First-principles data

Crystal  Space group  System  Method  Unoccupied surface-state position below the conduction band edge [eV]  Mean in-plane tensile surface stress [N/m]
K2CdSbS4H  P-1, #2  (001) facet, terminated by K over Sb  r2SCAN+rVV10  0.21  -0.3
SnCuF6  P-1, #2  (10-1) facet, terminated by half a plane of F over 2 F and CuSn  DFT-r2SCAN  0.58  1.5